DFT results

r²SCAN-D4//ωB97X-D3(BJ) predicts that an intermediate of the gas-phase protolysis Ru(C2H5)Cp(CO)2 + CH3CH(CH3)OH → Ru(CH3CH(CH3)O)Cp(CO)2 + C2H6 (singlet, in which the incoming O or N is bound to a CO's carbon, off the path) (remark: not checked against measurements) has an enthalpy relative to the separated reactants at 298 K of 48.0 kJ/mol.